First-principles data

compound  symmetry  case  functional  remark  result  expt.
trigonal Zn₄S₃Se (112̄0)  #156  5.7 Å thin film  PBEsol  -  electron affinity 3.47 eV  -
tetragonal zirconium dioxide (100)  -  3.6 Å thin film  LDA  -  electron affinity 2.98 eV  ZrO2 (phase not stated): electron affinity 2.07 eV
ZrSnSe4  C2/m  -  PBE+D3(BJ)  -  mean atomic volume 25.2 Å³ per atom  -
tetragonal silica (110)  #82  12.3 Å thin film  PBE  -  VBM depth below vacuum 7.85 eV  SiO2 (amorphous): ionisation energy 9.4 eV
zinc-blende CdSe  F-43m  -  PBE+D3(BJ)  -  calculated energy band gap 0.62 eV  band gap 1.7 eV (zincblende, 300 K)
orthorhombic hafnia (001)  #61  15.1 Å thin film  MS2  -  electron affinity 3.77 eV  HfO2 (phase not stated): electron affinity 2.7 eV
monoclinic GaB₂N₂As  #8  neutral V_{N} (4-fold site), 36-atom supercell, referenced to the pure elements  revPBE+D3(BJ)  doubtful: it includes the strain energy of another functional's geometry  E_form 3.42 eV  -
rhombohedral iron palladium  #166  -  MEAM (force field)  -  c44 30.84 GPa; νH 0.372; longitudinal wave speed cL in a polycrystal 4.863 km/s; transverse elastic wave velocity in the polycrystal 2.198 km/s; elastic-constant Debye temperature TD 308.5 K  -
rhombohedral In₂Ga₂As₃Sb  #160  -  MACE-MPA-0 (machine-learned potential)  -  incompressibility 51 GPa  -
B19 MoPt  -  Au_{Pt}, with 25% gold  r2SCAN  -  near-Fermi-level density of states (DOS, window half-width ≈ 0.4 eV) 0.654 states/eV per atom  -
ZrSSe  -  P_{S} in a sheet, 1/12 substitution  r2SCAN  doubtful  work function φ 6.37 eV  -
ThSc3As4  Pm-3m  neutral As vacancy (next to 4 Sc and 2 Th), 32-atom cell, from the pure elements  LDA  doubtful: it includes the strain energy of another functional's geometry  E_form 3.52 eV  -